monoclinic HfO2 (-111) surface after fluorination (18.3 × 10¹⁴ F atoms/cm²), intact adsorbed BuSH, surface coverage 0.76 nm⁻²; r2SCAN on r2SCAN+rVV10 geometries (remark: the surface is metastable, as it has a lower form; a bond of the surface opens); adsorbate-induced vacuum level shift relative to the adsorbate-free surface -0.64 eV
α-cristobalite SiO2(101) surface with 4.9 single silanol groups per nm², adsorbed product of the step Co(CO)3(NO) → Co(CO)2(NO)* + CO, surface coverage 0.61 nm⁻²; r2SCAN on r2SCAN+rVV10 geometries (remark: the product may have lower forms); adsorbate-induced vacuum level shift relative to the adsorbate-free surface 0.19 eV
hydroxylated α-Al2O3(0001), with 15.3 bridging OH per nm², intact adsorbed EtCOOH, coverage 0.73 per nm²; r2SCAN on r2SCAN+rVV10 geometries; adsorbate-induced vacuum level shift relative to the adsorbate-free surface 0.00 eV